- β-BaP2O6: r²SCAN Ba RMS displacement per axis at 0 K 0.039 Å, P RMS displacement per axis at 0 K 0.043 Å, O RMS displacement per axis at 0 K 0.062 Å
- MnSbS2Br (space group C2/m): r²SCAN Weiss temperature -119 K
- suolunite (Ca2Si2O5(OH)2·H2O) (space group Fdd2), evaluated at temperature T = 300 K: r²SCAN phonon frequency at 50% of cumulative κ_lat (grain size 100 nm) 78 cm-1
- Y3Al3Si (space group Imm2): r²SCAN formation energy -0.6 eV atom⁻¹
- VNiPt (space group Imm2): r²SCAN principal EFG component Vzz at the Pt site 13.2 ×10²¹ V/m², η of the EFG at Pt 0.07
- AgBiSeS (space group P6_3mc): GW (G₀W₀@r²SCAN) computed band gap 1.5 eV
- ordered ZnSe0.8S0.2 (space group P3m1): r²SCAN + SOC σc/τ (undoped, 900 K) 3.7e-05 ×10¹⁸ per Ω m s
- vertical BiClTe/SnS2 heterostructure of monolayers: r²SCAN+rVV10 with HSE06 band edges ΔEc (top layer relative to the bottom layer) 0.340 eV
- NiPdPtGa (space group F-43m): r²SCAN Weiss temperature 21 K
- Zr5B6 (space group Cmmm): r²SCAN DOS at EF 0.43 per eV per atom, bare Sommerfeld coefficient 11.2 mJ/(mol K²)
- a-Ni-Hf (22 at.% Hf, balance Ni): r²SCAN (remark: a learned potential made the glass; the density missed its lab check) mean coordination by solid-angle shells 12.036, mean bond length by solid-angle shells 2.597 Å
- SrCoIrO6 (space group P312): r²SCAN+U DOS at the Fermi level (SOC included) 0.20 per eV per atom